Computed values

At the DFT-PBEsol level, KZr3O2N2 (P63mc) shows a magnetization M of 0.0 Bohr magnetons per atom.

According to HSE06, as a correction to r2SCAN, a (001)-oriented surface of tetragonal Ra2Ba2O7 (P4/nmm) (remark: about 0.6 eV less on a face of like energy) has a HSE06 ionization potential of the most stable surface of 4.27 eV and an EA (HSE06) of 1.09 eV.

At the r2SCANh level, monoclinic SnNaRbGeO5 (P21/c) shows a computed band gap of 3.7 eV.

At the DFT-r2SCAN level, Sr4GeTe2 (I-42d) shows a mass per unit volume of 4.66 g/cm^3, an E_hull (compound itself excluded from the hull) of 45 meV atom⁻¹ and an E_coh per atom of 3.63 eV/atom.

According to r2SCAN+rVV10, triclinic As8SeS5 (P1) has a computed band gap of 2.1 eV.

According to DFT-HSE06, monoclinic CuNa4Cl5 (C2/m) has a computed smallest valence-to-conduction band separation at the same k-point of 5.08 eV.

According to DD-RSH-CAM with spin-orbit coupling, GeNF (P-3m1) has a computed DD-RSH-CAM minimum direct gap minus fundamental gap of 0.40 eV.

At the DFT-r2SCAN level, orthorhombic ThCuCsSe3 (Cmcm) shows an average volume per atom of 31 A^3/atom.

According to DFT-r2SCAN, triclinic Ba2Sc2B4O11 (P-1) has a shear modulus of 47 GPa and a modulus of elasticity in tension of 122 GPa.

At the r2SCAN+U level, rhombohedral Ni5O8 (R-3m) shows a formation energy of -0.9 eV/atom.

At the B3LYP level, rhombohedral Pt7YO15F (R3) shows a mass per unit volume of 11.09 g/cm^3 and an E_hull (compound itself excluded from the hull) of 227 meV atom⁻¹.

According to DFT-r2SCAN, D024 HfPt3 (P63/mmc) has a mass per unit volume of 19.77 g/cm^3, an E_hull (compound itself excluded from the hull) of -149 meV atom⁻¹, an E_coh per atom of 7.01 eV/atom and a density of states at the Fermi level of 0.09 per eV per atom.

At the DFT-PBEsol level, tetragonal Al8Re9Si10 (I4mm) shows a shear modulus of 167 GPa and a modulus of elasticity in tension of 402 GPa.

At the a learned potential, on slabs that it relaxed and DFT didn't level, orthorhombic MnCs2Se2 (Pccm) shows an average surface energy of the equilibrium crystal shape from slabs relaxed with a machine-learned potential rather than DFT of 0.14 J/m^2, a percentage area of the dominant form in the equilibrium habit, from slabs optimised with a machine-learned interatomic potential and not DFT of 42 %, an equilibrium morphology flatness from MLFF-optimised slabs without DFT re-optimisation of 1.01, a Wulff shape elongation (MLIP-relaxed slabs, no DFT relaxation) of 3.62 and a Wulff shape sphericity (MLIP-relaxed slabs, no DFT relaxation) of 0.73.

At the DFT-r2SCAN level, orthorhombic Si3O3N2 (Cmc21) shows a bulk elastic modulus of 147 GPa.

According to r2SCAN+rVV10, monoclinic Al3SbTe3 (Cm) has an average volume per atom of 31 A^3/atom.

According to DFT-r2SCAN, cubic Pt6Ba4O19 (I23) (remark: the crystal is unstable) has a decomposition energy per O2 released of -0.22 eV per molecule.

According to DFT-r2SCAN, CaTi2O5 (Pnma) has a bulk elastic modulus of 99 GPa.

According to DFT-r2SCAN, a (100)-oriented surface of rock-salt niobium carbide (Fm-3m) has a specific surface energy of 1.5 J/m^2. When NbC (Fm-3m) is measured, the mean surface energy is 2.35 J/m².

According to DFT-r2SCAN, cubic Al2AuTa3C (Fd-3m) has a shear modulus of 124 GPa and a modulus of elasticity in tension of 311 GPa.

According to B3LYP, monoclinic MnCaSiO5 (C2/c) has an average volume per atom of 11 A^3/atom.

At the the study of a defect (r2SCAN, against HSE06's band edges) level, H at an interstitial site in trigonal Ta2Zn4O9 (P-3c1) shows a defect formation energy at mid-gap under the most favorable growth conditions of 0.63 eV.

At the r2SCAN+U level, monoclinic HfCoAc2O6 (P21/c) shows a bulk elastic modulus of 150 GPa.

According to DFT-r2SCAN, CaCdFeAlO5 (P212121) has a largest local moment of 3.78 μB, a spontaneous magnetization of 0.00 T and a lowest energy among non-FM spin configurations, referenced to FM of -233 meV per magnetic atom.

At the DFT-r2SCAN level, monoclinic Au8Cu2Pd5Zr5 (P2/c) shows a shear modulus of 48 GPa and a modulus of elasticity in tension of 132 GPa.

At the DFT-r2SCAN level, monoclinic SrSi7N10 (Pc) shows a magnetization M of 0.0 Bohr magnetons per atom.

According to DFT-r2SCAN, Ta8CuSe2 (P-4m2) has an average volume per atom of 18 A^3/atom.

At the DFT-r2SCAN level, monoclinic GeSi4C5 (P21) shows an average volume per atom of 11 A^3/atom.

According to DFT-HSE06, triclinic Si4B2O11 (P-1) has a computed smallest valence-to-conduction band separation at the same k-point of 7.29 eV.

According to DFT-r2SCAN, a (102)-oriented surface of tetragonal Re6Hf2Y (I41/amd) has a specific surface energy of 2.9 J/m^2.

At the DFT-r2SCAN level, a (10-10)-oriented surface of hexagonal BiSm2Sb (P63/mmc) shows a specific surface energy of 0.7 J/m^2.

At the DFT-r2SCAN level, MnPt4 (C2/m) shows a magnetization M of 0.5 Bohr magnetons per atom.